Calculated properties

We ran r2SCAN+rVV10 shifted to the HSE06 gap on USm₂Se₅ (space group #62) and found that its n (E ∥ a, λ = 589 nm) is 3.07, its b-axis refractive index at 589 nm is 3.54 and its index of refraction for c-polarized light (589 nm) is 3.16.

We ran r2SCAN+U shifted to the HSE06 gap on CeMnAs₂O₈ (space group #119) and found that its refractive index perpendicular to the c axis at 589 nm is 2.05 and its index of refraction for c-polarized light (589 nm) is 2.17.

When AlTiO3 (space group P1) is calculated with r2SCAN+U shifted to the HSE06 gap, the n(589 nm) at 46° from c is 2.02, the n (λ = 589 nm, E at 39° to a) is 2.24 and the 589 nm refractive index along an indicatrix axis inclined at 3° to b is 2.59.

When C₁₇H₂₀O (space group #9) is calculated with r2SCAN+rVV10 shifted to the HSE06 gap, the n(589 nm) at 20° from c is 1.64, the b-axis refractive index at 589 nm is 1.75 and the n (λ = 589 nm, E at 18° to a) is 1.80.

We ran r2SCAN+U shifted to the HSE06 gap on NiCo2SiO4 (space group Cm) and found that its n(589 nm) at 18° from c is 2.32, its n (λ = 589 nm, E at 52° to a) is 2.61 and its b-axis refractive index at 589 nm is 2.73.

We ran r2SCAN+rVV10 shifted to the HSE06 gap on Rb2NaUS4 (space group P2/m) and found that its n(589 nm) at 52° from c is 2.08, its b-axis refractive index at 589 nm is 2.30 and its n (λ = 589 nm, E at 34° to a) is 2.39.

We ran r2SCAN+rVV10 shifted to the HSE06 gap on PuRbTe₂ (space group #166) and found that its refractive index perpendicular to the c axis at 589 nm is 2.93 and its index of refraction for c-polarized light (589 nm) is 2.36.

When SrFe3(PO4)3 (space group Imma) is calculated with r2SCAN+U shifted to the HSE06 gap, the n (E ∥ a, λ = 589 nm) is 1.99, the b-axis refractive index at 589 nm is 1.82 and the index of refraction for c-polarized light (589 nm) is 1.89.